Computed values

monoclinic HfO2(001) slab supported on non-crystalline SiO2, O vacancy (charge -1; spin moment 1 μB; 0.2 Å into the monoclinic HfO2 from the interface; nearest its centre are Si at 1.4 Å, O at 2.0 Å and Hf at 2.0 Å) in a stack | PBEsol on HSE06 geometries (remark: atoms' shifts narrowly missed their lab check; one small model of the interface) | initial-state shift in the 4f binding energy of one hafnium atom caused by the defect centered 3.6 Å away -0.24 eV | initial-state shift in the 2p binding energy of one silicon atom caused by the defect centered 3.6 Å away -0.27 eV
monoclinic HfO2(010) sandwiched between TiN(001) electrodes with an excess of 3.7 O atoms/nm², O vacancy (2.0 Å into the monoclinic HfO2(010) from the electrode's outer plane; nearest its centre are Hf at 2.3 Å, Ti at 2.3 Å and Hf at 2.4 Å) in a stack | PBEsol on r2SCAN geometries (remark: atoms' shifts narrowly missed their lab check; one small model of the interface; a lower structure may be missing) | initial-state shift in the 4f binding energy of one hafnium atom caused by the defect centered 2.3 Å away 0.27 eV | initial-state shift in the 2p binding energy of one titanium atom caused by the defect centered 2.3 Å away -0.63 eV | initial-state shift in the 4f binding energy of one hafnium atom caused by the defect centered 2.4 Å away 0.00 eV | initial-state shift in the 1s binding energy of one oxygen atom caused by the defect centered 2.4 Å away 0.10 eV | initial-state shift in the 1s binding energy of one oxygen atom caused by the defect centered 2.5 Å away 0.39 eV | defect-induced O 1s core-level binding energy shift (initial-state approximation, mean of 2 atoms at 2.7 Å from the defect centre) 0.17 eV